Ge4 S1 Se1 Te2 (R-3m) by LDA (remark: doubtful: the gap is so narrow that the bands may be crossed or inverted) => calculated smallest direct gap 0.050 eV
VCr3Se5S (P1) by HISS => volume 20.0 Å³ per atom
Si4GeSn3 (R3m), +2% biaxial strain in the (0001) plane by TM => density of states within about 0.2 eV of the Fermi level 0.149 states/eV per atom
Cd1 N2 W1 (P6_3mc) by HSE06 (remark: without LO-TO splitting) => top optical phonon 765 cm⁻¹